Calculated properties

Calculations on a lanthanum–germanium defect pair (La<sub>Zr</sub>–Ge<sub>Zr</sub>) in monoclinic zirconium dioxide (space group P2<sub>1</sub>/c) (charge 0, spin 1/2, about C1 symmetry, nucleus: O with 1 Ge at 1.87 Å, 1 O at 2.15 Å, 1 Zr at 2.17 Å and 1 La at 2.52 Å, 2.15 Å from the atom with the most spin) with PBEsol on HSE06 geometries (remark: a lower, rearranged state exists) yield an isotropic ¹⁷O hyperfine coupling a of -41.1 MHz, an axial ¹⁷O hyperfine coupling b (A∥ = a + 2b) of -61.0 MHz, a quadrupole coupling eQVzz/h of ¹⁷O of 6.67 MHz and a net spin on the atom (in its Voronoi cell) of 0.390 electrons.
With r2SCAN on HSE06 geometries, we obtain for a nitrogen–germanium defect pair (N<sub>O</sub>–Ge<sub>Al</sub>) in corundum (aluminum oxide) (charge -1, spin 1/2, about C1 symmetry, nucleus: O with 3 Al at 1.81 to 1.94 Å and 1 Ge at 2.20 Å, 2.2 Å from the atom with the most spin) (remark: this charge is never the stable one; in a test radical the isotropic part was over 25% off the all-electron value) an isotropic ¹⁷O hyperfine coupling a of -49.5 MHz and an axial ¹⁷O hyperfine coupling b (A∥ = a + 2b) of -8.54 MHz.
With PBEsol on HSE06 geometries, we obtain for W on Hf's site next to interstitial O in monoclinic HfO2 (space group P21/c) (charge -1, spin 1/2, about C1 symmetry, nucleus: O with 1 W at 1.96 Å and 3 Hf at 2.18 to 2.83 Å, 1.96 Å from the atom with the most spin) an isotropic ¹⁷O hyperfine coupling a of -0.71 MHz, an axial ¹⁷O hyperfine coupling b (A∥ = a + 2b) of -6.03 MHz, a quadrupole coupling eQVzz/h of ¹⁷O of -3.25 MHz and a net spin on the atom (in its Voronoi cell) of 0.037 electrons.
Calculations on an oxygen–tungsten defect pair (O<sub>i</sub>–W<sub>Hf</sub>) in ordered Hf<sub>0.5</sub>Zr<sub>0.5</sub>O<sub>2</sub> (space group Pc) (polar orthorhombic phase, Hf and Zr in alternate (001) planes, charge -2, spin 1, about C1 symmetry, nucleus: O with 1 W at 2.01 Å, 1 Zr at 2.11 Å and 1 Hf at 2.15 Å, 2.01 Å from the atom with the most spin) with r2SCAN on HSE06 geometries (remark: in a test radical the isotropic part was over 25% off the all-electron value) yield an isotropic ¹⁷O hyperfine coupling a of -1.82 MHz and an axial ¹⁷O hyperfine coupling b (A∥ = a + 2b) of -2.04 MHz.
Calculations on a tin–hafnium defect pair (Sn<sub>Si</sub>–Hf<sub>Si</sub>) in α-quartz silica (space group P3<sub>2</sub>21) (charge +1, spin 1/2, about C1 symmetry, nucleus: O with 1 Si at 1.62 Å and 1 Hf at 1.92 Å, 2.56 Å from the atom with the most spin) with PBEsol on HSE06 geometries yield an isotropic ¹⁷O hyperfine coupling a of -13.6 MHz, an axial ¹⁷O hyperfine coupling b (A∥ = a + 2b) of -14.7 MHz, a quadrupole coupling eQVzz/h of ¹⁷O of -2.31 MHz and a net spin on the atom (in its Voronoi cell) of 0.091 electrons.